r2SCAN+rVV10 gives the reaction [C6H6N]* + HfCl4 → Cl* + [C6H6N]HfCl3 at a full inhibitor layer of aniline (bound by aniline + OH* → C6H6N* + H2O; 4.9 per nm²), less one molecule per cell, on hydroxylated (0001) face of hexagonal wurtzite ZnO with OH in bridging positions at 5.6 groups per nm² (surface cell area 1.44 nm²) (remark: not checked against measurements; from a constrained structure, not a true saddle; the constraint may raise the top; the polar slab has an unscreened field) a ΔE‡ relative to the separated reactants of 0.47 eV and an activation barrier from the adsorbed state of 1.03 eV.

HSE06-D3(BJ)//r2SCAN+rVV10 predicts that the reaction O-H* + GaMe3 → O-GaMe2* + CH4 (GaMe3 = trimethylgallium) at a full inhibitor layer of (dimethylamino)trimethylsilane (bound by SiMe3(NMe2) + H* → SiC3H9* + C2H7N; 2.5 per nm²) on amorphous HfO$_2$ surface bearing 6.7 OH groups per nm² (surface cell area 1.19 nm²) (remark: not checked against measurements; one patch of a glass that a learned potential made) has a ΔE‡ relative to the separated reactants of -0.19 eV, an activation barrier from the adsorbed state of 0.67 eV, a ΔE$_{TS}$ = E$_{TS}$(with inhibitor) − E$_{TS}$(without inhibitor), best site on each surface of 0.40 eV, a reaction energy from the separated reactants to the adsorbed products of -1.67 eV and a reaction energy between isolated reactants and isolated products of -1.64 eV.

transition-state theory on optB88-vdW//r2SCAN+rVV10 gives the reaction Hf(MeCp)2Me2 → C14H19Hf* + H* (by C-H scission; Hf(MeCp)2Me2 = dimethylbis(methylcyclopentadienyl)hafnium) at a full inhibitor layer of aniline (bound by aniline → C6H6N* + ½ H2; 2.7 per nm²), less one molecule per cell, on bare (110) face of tungsten (1.48 nm² slab cell, gas phase at 10 Pa) (remark: not checked against measurements; assumes that the H is carried off; with estimated vibrations) a log10 of the net turnover frequency in s⁻¹ at 150 °C, neglecting competing reactions of 4.1, a log10 of the net turnover frequency in s⁻¹ at 250 °C, neglecting competing reactions of 4.0 and a log10 of the net turnover frequency in s⁻¹ at 350 °C, neglecting competing reactions of 3.6.

optB88-vdW//r2SCAN+rVV10 predicts that the reaction [C4H7O]* + MoO2Cl2 → Cl* + [C4H7O]MoO2Cl* at a full inhibitor layer of butanal (bound by butanal → C4H7O* + ½ H2; 6.1 per nm²), less one molecule per cell, on bare Co(0001) (1.47 nm² cell) (remark: not checked against measurements; the reference layer relaxed to a lower form; the top may be a constrained point on the way into the layer) has a ΔE‡ relative to the separated reactants of -0.48 eV.